First-principles data

| crystal | symmetry | case | theory | result |
|---|---|---|---|---|
| Hf2Sn3Se10 | C2/m | 2D sheet, 1-layer-thick film | optB88-vdW | average DOS within approximately ±0.2 eV of the Fermi level 0.234 states/eV per atom |
| cobalt monogermanide | Pnma | - | HISS | average DOS within approximately ±0.2 eV of the Fermi level 0.430 states/eV per atom |
| Y4SiSe3 | I4/mmm | - | r2SCAN | average DOS within approximately ±0.2 eV of the Fermi level 0.338 states/eV per atom |
| MgVCo2 | P4/mmm | - | LDA | average DOS within approximately ±0.2 eV of the Fermi level 0.838 states/eV per atom; ⟨vF⟩ 2.022 10⁵ m/s; degree of spin polarisation around EF 29.64 %; highest spin moment of any atom 0.547 μ_B |